Computed values

Task: estimate the DFT-HSE06 result for HgNiO2 (space group R-3m).
Answer: theoretical band gap 2.1 eV